DFT results

compound, symmetry, functional, computed least direct gap [eV]
monoclinic BiSb3Se6, "P21/m, No. 11", HSE06, 1.08